Simulation summary

1. SiCl3OH adsorbed on tetragonal MoSi2(110) with mixed Mo/Si termination: r2SCAN+rVV10//rev-vdW-DF2 (remark: the same calculation in rev-vdW-DF2 missed its lab check) E_ads (negative if bound) -1.57 eV, reaction energy of formation from gaseous H2O, SiH4, HCl and H2 -5.06 eV
2. a-GaZnO (Ga:Zn = 1:1), O atom (bonded to 3 Ga; 2.78 Å from the defect) at interstitial H (charge -1; as a hydroxyl; nearest metals Ga at 2.5 Å, Ga at 2.5 Å, Zn at 2.5 Å, Zn at 2.6 Å and Zn at 2.8 Å): r2SCAN meta-GGA (remark: not checked against measurements; a learned potential made the glass; metals trap two of the electrons, and in HSE06 such forms are almost never as stable as charge +1; without the cell's charged background, about 0.2 eV higher per unit of positive charge; with the core hole its sign may differ) initial-state contribution to the O 1s binding energy shift from the average over O atoms in the defect-free film 0.19 eV, initial-state ΔBE(O 1s) vs. the same atom without the defect -0.06 eV
3. an isolated pair of neutral Rb and Au atoms, lowest electronic state found, relative to the separate atoms: scalar-relativistic Hartree-Fock (remark: not checked against measurements) interaction energy at a separation of 0.35 Å 9951.9 eV, interaction energy at a separation of 0.4 Å 6868.5 eV, interaction energy at a separation of 0.45 Å 4837.8 eV, interaction energy at a separation of 0.5 Å 3434.5 eV, interaction energy at a separation of 0.6 Å 1843.1 eV, interaction energy at a separation of 0.7 Å 1074.0 eV
4. α-Al2O3 (space group R-3c), F on O's site next to interstitial H, charge -1, spin 1/2, about C1 symmetry, nucleus: Al with 1 H at 1.58 Å and 5 O at 1.88 to 2.15 Å, 3.6 Å from the atom with the most spin: PBEsol on HSE06 geometries (remark: this charge is never the stable one) quadrupole coupling constant CQ(²⁷Al) -13.6 MHz, spin density integrated over the atom's Voronoi cell 0.038 electrons